When Fe solute atom at the Σ9 (114) symmetric tilt grain boundary about the [1-10] axis in body-centred cubic Mo (1 solute atom per 0.84 nm²) is calculated with r2SCAN (remark: this method missed its lab check), the segregation energy from a substitutional site in bulk Mo (negative if bound) (most stable site) is -0.80 eV.